We ran r2SCAN+D3(BJ) on orthorhombic titanium orthosilicate (#65) and found that its bulk modulus is 275 GPa. We ran MACE-MPA-0 (machine-learned potential) on Mg4SnSiO8 (F-43m) and found that its bulk modulus is 158 GPa.